{"compound": "an O vacancy with added 2 F near the interface of HfO2/SiO2 on Si(001) (model 2)", "system": "0.0 Å into the Si from interface 1, the upper (001) face of Si against SiO2", "method": "TASK", "remark": "one site in one model; one charge is only metastable; the same calculation in HSE06 missed its lab check", "trap energy E_T − E_V for the +2/0 transition, referenced to the Si valence band [eV]": -0.38, "trap energy E_T − E_V for the +1/0 transition, referenced to the Si valence band [eV]": -0.84}
{"compound": "In on Si's site near the interface of SiO2 on Si(001) (model 3)", "system": "3.4 angstroms inside the silicon from interface 1", "method": "HISS", "remark": "one site in one model; the same calculation in HSE06 missed its lab check", "trap energy E_T − E_V for the 0/-1 transition, referenced to the Si valence band [eV]": 0.19}